Compound & System & Functional & Remark & Total energy relative to the perovskite end members (0.75 CaTiO$_{3}$ + 0.25 CaZrO$_{3}$) [meV per formula unit] \\
\hline
perovskite CaTiO3 with 2 Zr for Ti in 8 formula units & one quasi-random cell, stress-free & r²SCAN+rVV10 & not checked against measurements & 68.5 \\